Computed values

## Bi2Sb4Se6Te3, P at the Se position (next to 3 Sb) in a sheet, 1 out of 12
LDA results
remark: doubtful: it includes the strain energy of another functional's geometry
substitutional energy: 1.49 eV

## Hf2Si2SeS (P4mm), C at the S position, 1 out of 4
rev-vdW-DF2 results
remark: doubtful: it includes the strain energy of another functional's geometry
substitutional energy: 3.81 eV

## calcite-type ScBO3, Ge at the B position, 1 out of 8
MACE-MPA-0 (machine-learned potential) results
substitutional energy: 3.66 eV

## PtSeTe (P3m1), Br at the Se position, 1 out of 9
MACE-MPA-0 (machine-learned potential) results
substitutional energy: 0.24 eV

## Ga2AlN2P (Cm), Si substituting for Ga (site 2 of 4), 1 in 8
PET-OMat-S (machine-learned potential) results
substitutional energy: 0.14 eV

## K5Te3 (P-1), Bi at the Te position (10-fold site), 1 out of 12
PBEsol results
remark: doubtful: it includes the strain energy of another functional's geometry
substitutional energy: 2.08 eV

## MgZnO2 (R-3m), F substituting for O (next to 3 Mg and 3 Zn), 1 in 16
SevenNet-l3i5+D3(BJ) (machine-learned potential) results
substitutional energy: 0.71 eV

## ordered Sn0.0625Ge0.8125Si0.125 (P3m1), Bi at the Ge position (site 8 of 13), 1 out of 39
PBE results
remark: doubtful
substitutional energy: 1.20 eV

## SnPt3S6Se2 (P3m1), I substituting for Se (site 2 of 2), 1 in 6
PBE+D3(BJ) results
substitutional energy: 0.93 eV

## ordered Ga0.25Al0.75Sb (R3m), In at the Ga position, 1 out of 4
PBE results
substitutional energy: 0.17 eV

## TiSnS3Se (P3m1), Bi substituting for Se, 1 in 4
PBE+D3(BJ) results
substitutional energy: 1.59 eV

## LaPd2Sb2 (P4/nmm), Ca at the La position, 1 out of 6
r2SCAN results
remark: doubtful: it includes the strain energy of another functional's geometry
substitutional energy: 1.07 eV

## WIr3O8 (Cmmm), As at the O position (site 1 of 3), 1 out of 16
PBEsol results
remark: doubtful: it includes the strain energy of another functional's geometry
substitutional energy: 3.48 eV

## AlVC2 (R3m), Ga at the Al position, 1 out of 7
revPBE results
remark: doubtful: it includes the strain energy of another functional's geometry
substitutional energy: 1.07 eV

## Sr2ZrTiO6 (I4/m), P at the O position (6-fold site), 1 out of 24
PBEsol results
substitutional energy: 7.55 eV

## TiV3O8 (C2/m), Bi at the vanadium position (site 2 of 2), 1 out of 9
PBEsol results
substitutional energy: 4.67 eV

## TiO2 (C2), Cl substituting for O (site 3 of 5), 1 in 16
PBEsol results
substitutional energy: 2.98 eV

## TaNb2CN2 (P-6m2), W at the Nb position, 1 out of 8
SevenNet-l3i5 (machine-learned potential) results
substitutional energy: 1.07 eV

## ordered HfS0.5Se1.5 (P3m1), Bi at the S position, 1 out of 4
PET-OMat-S+D3(BJ) (machine-learned potential) results
substitutional energy: 3.51 eV

## CdHgSTe (R3m), Cl substituting for Te, 1 in 7
PBEsol results
substitutional energy: -0.85 eV

## B6As (R-3m), Te at the As position, 1 out of 4
r2SCAN results
remark: doubtful: it includes the strain energy of another functional's geometry
substitutional energy: 3.18 eV

## ordered Si0.5Ge2.5N4 (Pm), Al at the Ge position (site 3 of 5), 1 out of 10
AM05 results
remark: doubtful: it includes the strain energy of another functional's geometry
substitutional energy: -0.87 eV

## InAlSb2 (P-4m2), Ge substituting for Sb, 1 in 16
PET-MAD-S 1.6 (machine-learned potential) results
substitutional energy: 0.70 eV

## HgMg4ZnS4Se2 (Cm), N at the S position (site 1 of 4), 1 out of 8
SevenNet-0 (machine-learned potential) results
substitutional energy: 2.66 eV